Task: estimate the SCAN+rVV10 result for orthorhombic B2NiY [No. 38].
Answer: near-Fermi-level density of states (DOS, window half-width ≈ 0.2 eV) 0.561 states/eV per atom and average electron speed at the Fermi level 2.904 10⁵ m/s

Task: estimate the HSE06 hybrid DFT result for monoclinic sodium ozonide [No. 4] (under an applied pressure of 20 GPa) (remark: doubtful: the cell's symmetry or starting geometry may have kept it from a lower structure).
Answer: near-Fermi-level density of states (DOS, window half-width ≈ 0.2 eV) 0.258 states/eV per atom

Task: estimate the rVV10 result for tetragonal Ga2Sc3Zn [No. 123].
Answer: near-Fermi-level density of states (DOS, window half-width ≈ 0.2 eV) 0.611 states/eV per atom

Task: estimate the WC result for delta-AuSn [P63/mmc] (+2.4% biaxial strain in the (0001) plane).
Answer: near-Fermi-level density of states (DOS, window half-width ≈ 0.2 eV) 0.341 states/eV per atom, average electron speed at the Fermi level 11.22 10⁵ m/s and avg. in-plane stress (+ = tension) 3.389 GPa

Task: estimate the r2SCAN meta-GGA result for CaPtSiGe2 [I4mm].
Answer: near-Fermi-level density of states (DOS, window half-width ≈ 0.2 eV) 0.310 states/eV per atom

Task: estimate the MS2 result for hexagonal titanium monosilicide [No. 194].
Answer: near-Fermi-level density of states (DOS, window half-width ≈ 0.2 eV) 0.546 states/eV per atom and average electron speed at the Fermi level 5.162 10⁵ m/s

Task: estimate the DFT (PBEsol) result for Ta2Hf5 [I4/mmm].
Answer: near-Fermi-level density of states (DOS, window half-width ≈ 0.2 eV) 1.443 states/eV per atom

Q: What does r2SCAN meta-GGA give for tetragonal AuCa2Pt [No. 123] (remark: doubtful)?
A: The near-Fermi-level density of states (DOS, window half-width ≈ 0.2 eV) is 0.405 states/eV per atom.